monoclinic hafnium oxide, pair made of Li in an interstitial position and a La dopant on a Hf site, energetically preferred configuration in each charge state by HSE06 hybrid DFT (remark: not checked against measurements) → relaxation volume (charge 0) 18.6 Å³, slope of the formation energy with tensile biaxial strain in the (001) plane (charge 0) -268 meV/%, slope of the formation energy with tensile strain under uniaxial stress along [100] (charge 0) -125 meV/%
RuSi (ruthenium monosilicide) in #221, I bound to the Ru vacancy, I coordinated by 8 Si and 6 Ru by r2SCAN meta-GGA (remark: rough, from a coarse k-mesh) → relaxation volume 18.5 Å³
3C-SiC in F-43m, Al on Si's site next to C on Si's site, in its lowest form at each charge by r2SCAN meta-GGA (remark: not checked against measurements) → relaxation volume (charge +1, Fermi level at the valence band top) -2.9 Å³, relaxation volume (charge +1, Fermi level at the conduction band bottom) -3.3 Å³, slope of the formation energy with tensile biaxial strain in the (001) plane (charge +1, Fermi level at the valence band top, minimum over orientations) 52 meV/%, slope of the formation energy with tensile biaxial strain in the (001) plane (charge +1, Fermi level at the valence band top, maximum over orientations) 60 meV/%, slope of the formation energy with tensile strain under uniaxial stress along [110] (charge +1, Fermi level at the valence band top, minimum over orientations) 4 meV/%, slope of the formation energy with tensile strain under uniaxial stress along [110] (charge +1, Fermi level at the valence band top, maximum over orientations) 52 meV/%
α-alumina in #167, pair made of a Zr dopant on an Al site and a Ge dopant on an Al site, energetically preferred configuration in each charge state by HSE06 hybrid DFT (remark: not checked against measurements) → relaxation volume (charge 0) 20.0 Å³, slope of the formation energy with tensile biaxial strain in the (001) plane (charge 0) -564 meV/%, slope of the formation energy with tensile strain under uniaxial stress along [100] (charge 0) -198 meV/%
CuAu-type In<sub>0.5</sub>Ga<sub>0.5</sub>As, pair made of the Ga vacancy and a Sn dopant on an In site, atomically ordered alloy, global-minimum geometry for each charge state q by HSEsol (remark: not checked against measurements) → relaxation volume (charge -2, Fermi level at the valence band top) -17.0 Å³, relaxation volume (charge -2, Fermi level at the conduction band bottom) -47.6 Å³, slope of the formation energy with tensile biaxial strain in the (001) plane (charge -2, Fermi level at the valence band top) 113 meV/%, slope of the formation energy with tensile strain under uniaxial stress along [100] of the tetragonal cell (charge -2, Fermi level at the valence band top, minimum over orientations) 53 meV/%, slope of the formation energy with tensile strain under uniaxial stress along [100] of the tetragonal cell (charge -2, Fermi level at the valence band top, maximum over orientations) 57 meV/%
Pd<sub>2</sub>Al<sub>3</sub> in #164, N at a vacancy of Pd near Pd on Al's site, substituting one 2d Al atom by r2SCAN meta-GGA → relaxation volume (180-site supercell) -5.2 Å³, distance from the defect atom to the nearest Al atom 1.88 Å, Bader charge of the N defect atom -2.48 e
ZnO (zinc oxide), pair made of a Li dopant on a Zn site and an Al dopant on a Zn site, energetically preferred configuration in each charge state by DD-r2SCAN (remark: not checked against measurements) → relaxation volume (charge 0) -6.6 Å³, slope of the formation energy with tensile biaxial strain in the (001) plane (charge 0) 68 meV/%, slope of the formation energy with tensile strain under uniaxial stress along [100] (charge 0, minimum over orientations) 17 meV/%, slope of the formation energy with tensile strain under uniaxial stress along [100] (charge 0, maximum over orientations) 19 meV/%
rutile germanium dioxide, pair made of a Si dopant on a Ge site and a Ga dopant on a Ge site, energetically preferred configuration in each charge state by HSE06 hybrid DFT (remark: not checked against measurements) → relaxation volume (charge 0) -0.7 Å³
ordered Hf<sub>0.5</sub>Zr<sub>0.5</sub>O<sub>2</sub> in #7, pair made of the Zr vacancy and a Ta dopant on a Hf site, atomically ordered alloy, global-minimum geometry for each charge state q by DD-r2SCAN (remark: not checked against measurements) → relaxation volume (charge -1, Fermi level at the valence band top) 1.0 Å³, relaxation volume (charge -1, Fermi level at the conduction band bottom) -1.2 Å³, slope of the formation energy with tensile biaxial strain in the (001) plane (charge -1, Fermi level at the valence band top) 117 meV/%, slope of the formation energy with tensile strain under uniaxial stress along [100] (charge -1, Fermi level at the valence band top) 87 meV/%
TiC in Fm-3m, He migration by the interstitial mechanism, at rest He takes a site of C and pushes that atom out, at the highest saddle for diffusion in three dimensions, He next to 2 Ti and 2 C by r2SCAN meta-GGA (remark: rough, from a coarse k-mesh) → relaxation volume 6.8 Å³
beta-silicon nitride in #176, pair made of a Si-on-N antisite and an Al dopant on a Si site, energetically preferred configuration in each charge state by HSE06 hybrid DFT (remark: the pair may not be bound; not checked against measurements) → relaxation volume (charge -2, Fermi level at the valence band top) 14.9 Å³, relaxation volume (charge -2, Fermi level at the conduction band bottom) 10.5 Å³, slope of the formation energy with tensile biaxial strain in the (001) plane (charge -2, Fermi level at the valence band top) -240 meV/%, slope of the formation energy with tensile strain under uniaxial stress along [100] (charge -2, Fermi level at the valence band top, minimum over orientations) -170 meV/%, slope of the formation energy with tensile strain under uniaxial stress along [100] (charge -2, Fermi level at the valence band top, maximum over orientations) 31 meV/%
Nb (niobium), pair made of a lattice vacancy and a Sn substitutional, in the lowest-lying minimum on its diffusion path by r2SCAN meta-GGA (remark: a rival form or path lies close; the same calculation in PBEsol missed its lab check) → relaxation volume -5.0 Å³
ZnTe (zinc telluride), pair made of the Zn vacancy and the Zn vacancy, energetically preferred configuration in each charge state by HSE06 hybrid DFT (remark: the pair may not be bound; not checked against measurements) → relaxation volume (charge -3, Fermi level at the valence band top) -28.0 Å³, relaxation volume (charge -3, Fermi level at the conduction band bottom) -80.6 Å³, slope of the formation energy with tensile biaxial strain in the (001) plane (charge -3, Fermi level at the valence band top, minimum over orientations) 69 meV/%, slope of the formation energy with tensile biaxial strain in the (001) plane (charge -3, Fermi level at the valence band top, maximum over orientations) 94 meV/%, slope of the formation energy with tensile strain under uniaxial stress along [110] (charge -3, Fermi level at the valence band top, minimum over orientations) 25 meV/%, slope of the formation energy with tensile strain under uniaxial stress along [110] (charge -3, Fermi level at the valence band top, maximum over orientations) 68 meV/%
BN (boron nitride) in #216, pair made of a Si dopant on a B site and a C dopant on a B site, energetically preferred configuration in each charge state by r2SCAN meta-GGA (remark: the pair may not be bound; not checked against measurements) → relaxation volume (charge +2, Fermi level at the valence band top) 6.2 Å³, relaxation volume (charge +2, Fermi level at the conduction band bottom) 7.3 Å³, slope of the formation energy with tensile biaxial strain in the (001) plane (charge +2, Fermi level at the valence band top, minimum over orientations) -248 meV/%, slope of the formation energy with tensile biaxial strain in the (001) plane (charge +2, Fermi level at the valence band top, maximum over orientations) -233 meV/%, slope of the formation energy with tensile strain under uniaxial stress along [110] (charge +2, Fermi level at the valence band top, minimum over orientations) -127 meV/%, slope of the formation energy with tensile strain under uniaxial stress along [110] (charge +2, Fermi level at the valence band top, maximum over orientations) -114 meV/%
wurtzite AlN in P63mc, Ge on Al's site next to Zn on Al's site, in its lowest form at each charge by HSE06 hybrid DFT (remark: not checked against measurements) → relaxation volume (charge 0) 4.3 Å³, slope of the formation energy with tensile biaxial strain in the (001) plane (charge 0) -66 meV/%, slope of the formation energy with tensile strain under uniaxial stress along [100] (charge 0, minimum over orientations) -27 meV/%, slope of the formation energy with tensile strain under uniaxial stress along [100] (charge 0, maximum over orientations) -21 meV/%
Ag (silver) in #225, lead on a silver site at a coherent twin boundary (CTB) on (111) by r2SCAN (VASP) → relaxation volume (far from the fault) 4.9 Å³
wurtzite GaN in P63mc, Si on Ga's site next to interstitial N, in its lowest form at each charge by r2SCAN meta-GGA (remark: the pair may not be bound; not checked against measurements) → relaxation volume (charge +2, Fermi level at the valence band top) 9.4 Å³, relaxation volume (charge +2, Fermi level at the conduction band bottom) 20.8 Å³, slope of the formation energy with tensile biaxial strain in the (001) plane (charge +2, Fermi level at the valence band top) -193 meV/%, slope of the formation energy with tensile strain under uniaxial stress along [100] (charge +2, Fermi level at the valence band top, minimum over orientations) -80 meV/%, slope of the formation energy with tensile strain under uniaxial stress along [100] (charge +2, Fermi level at the valence band top, maximum over orientations) -34 meV/%
zircon-type ZrSiO<sub>4</sub>, pair made of an Y dopant on a Zr site and a F dopant on an O site, energetically preferred configuration in each charge state by HSEsol (remark: not checked against measurements) → relaxation volume (charge 0) 7.8 Å³, slope of the formation energy with tensile biaxial strain in the (001) plane (charge 0) -138 meV/%, slope of the formation energy with tensile strain under uniaxial stress along [100] (charge 0, minimum over orientations) -80 meV/%, slope of the formation energy with tensile strain under uniaxial stress along [100] (charge 0, maximum over orientations) -51 meV/%
monoclinic zirconia in #14, pair made of a Ti dopant on a Zr site and a N dopant on an O site, energetically preferred configuration in each charge state by r2SCAN meta-GGA (remark: not checked against measurements) → relaxation volume (charge +3, Fermi level at the valence band top) -1.4 Å³, relaxation volume (charge +3, Fermi level at the conduction band bottom) -1.0 Å³, slope of the formation energy with tensile biaxial strain in the (001) plane (charge +3, Fermi level at the valence band top) 67 meV/%, slope of the formation energy with tensile strain under uniaxial stress along [100] (charge +3, Fermi level at the valence band top) 47 meV/%
zinc-blende GaAs in F-43m, As on Ga's site next to S on As's site, in its lowest form at each charge by DD-r2SCAN → relaxation volume (charge +1, Fermi level at the valence band top) 5.5 Å³, relaxation volume (charge +1, Fermi level at the conduction band bottom) 23.8 Å³, slope of the formation energy with tensile biaxial strain in the (001) plane (charge +1, Fermi level at the valence band top) -30 meV/%, slope of the formation energy with tensile strain under uniaxial stress along [110] (charge +1, Fermi level at the valence band top, minimum over orientations) -68 meV/%, slope of the formation energy with tensile strain under uniaxial stress along [110] (charge +1, Fermi level at the valence band top, maximum over orientations) 39 meV/%
Al<sub>2</sub>Ti in #65, pair made of the Ti vacancy and O in an interstitial position, in the setting with a < b by r2SCAN meta-GGA → relaxation volume (216-site supercell) -1.6 Å³, distance from the defect atom to the nearest Al atom 1.94 Å, distance from the O defect atom to the center of the vacant site 1.87 Å, Bader charge of the O defect atom -1.82 e
InP (indium phosphide), pair made of the P vacancy and a Cd dopant on an In site, energetically preferred configuration in each charge state by HSE06 hybrid DFT → relaxation volume (charge 0) -9.9 Å³, slope of the formation energy with tensile biaxial strain in the (001) plane (charge 0, minimum over orientations) 19 meV/%, slope of the formation energy with tensile biaxial strain in the (001) plane (charge 0, maximum over orientations) 81 meV/%, slope of the formation energy with tensile strain under uniaxial stress along [110] (charge 0, minimum over orientations) 3 meV/%, slope of the formation energy with tensile strain under uniaxial stress along [110] (charge 0, maximum over orientations) 77 meV/%
Ru<sub>2</sub>Al<sub>3</sub> in #139, pair made of the Al vacancy and O in an interstitial position, vacant Al 2a site by r2SCAN meta-GGA (remark: only metastable, as the same atoms are lower as a pair) → relaxation volume (245-site supercell) 1.6 Å³, distance from the defect atom to the nearest Al atom 1.81 Å, distance from the O defect atom to the center of the vacant site 1.57 Å, Bader charge of the O defect atom -1.27 e
cassiterite (tin dioxide), Au dopant on a Sn site, energetically preferred configuration in each charge state by r2SCAN meta-GGA (remark: not checked against measurements) → relaxation volume (charge +1, Fermi level at the valence band top) -3.1 Å³, relaxation volume (charge +1, Fermi level at the conduction band bottom) 5.4 Å³, slope of the formation energy with tensile biaxial strain in the (001) plane (charge +1, Fermi level at the valence band top) 73 meV/%, slope of the formation energy with tensile strain under uniaxial stress along [100] (charge +1, Fermi level at the valence band top) 15 meV/%
c-boron arsenide, Al in an interstitial position, in the lowest-lying minimum on its diffusion path by r2SCAN meta-GGA (remark: not checked against measurements) → relaxation volume (charge +3, Fermi level at the valence band top) 17.2 Å³, relaxation volume (charge +3, Fermi level at the conduction band bottom) 13.8 Å³
GaP (gallium phosphide), Cl in an interstitial position, in the lowest-lying minimum on its diffusion path by HSE06 hybrid DFT (remark: a rival form or path lies close; not checked against measurements) → relaxation volume (charge -1, Fermi level at the valence band top) 25.0 Å³, relaxation volume (charge -1, Fermi level at the conduction band bottom) 28.3 Å³
θ-tantalum nitride in #187, pair made of the Ta vacancy and a Zr dopant on a Ta site, in the lowest-lying minimum on its diffusion path by DFT (PBEsol) (remark: a rival form or path lies close; not checked against measurements) → relaxation volume -1.1 Å³
cubic yttrium oxide in #206, pair made of a native O interstitial and a Hf dopant on an Y site, energetically preferred configuration in each charge state by r2SCAN meta-GGA (remark: not checked against measurements) → relaxation volume (charge -2, Fermi level at the valence band top) 3.6 Å³, relaxation volume (charge -2, Fermi level at the conduction band bottom) -5.1 Å³
rhombohedral lanthanum aluminate, Mn dopant on an Al site, energetically preferred configuration in each charge state by DD-r2SCAN (remark: rough, as the host's stress is far from linear; not checked against measurements) → relaxation volume (charge -1, Fermi level at the valence band top) 13.5 Å³, relaxation volume (charge -1, Fermi level at the conduction band bottom) 14.8 Å³
low quartz (silica), pair made of a S dopant on an O site and an As dopant on a Si site, energetically preferred configuration in each charge state by DD-r2SCAN (remark: not checked against measurements) → relaxation volume (charge -1, Fermi level at the valence band top) 33.6 Å³, relaxation volume (charge -1, Fermi level at the conduction band bottom) 12.9 Å³, slope of the formation energy with tensile biaxial strain in the (001) plane (charge -1, Fermi level at the valence band top) -154 meV/%, slope of the formation energy with tensile strain under uniaxial stress along [100] (charge -1, Fermi level at the valence band top, minimum over orientations) -109 meV/%, slope of the formation energy with tensile strain under uniaxial stress along [100] (charge -1, Fermi level at the valence band top, maximum over orientations) -22 meV/%
CoSi<sub>2</sub> (cobalt disilicide) in #225, Ar bound to the Si vacancy, Ar coordinated by 4 Co and 6 Si by r2SCAN meta-GGA (remark: rough, from a coarse k-mesh) → relaxation volume 11.7 Å³
β-gallium oxide in #12, pair made of a Zn dopant on a Ga site and a Mg dopant on a Ga site, energetically preferred configuration in each charge state by HSE06 hybrid DFT (remark: not checked against measurements) → relaxation volume (charge -1, Fermi level at the valence band top) 6.9 Å³, relaxation volume (charge -1, Fermi level at the conduction band bottom) -0.5 Å³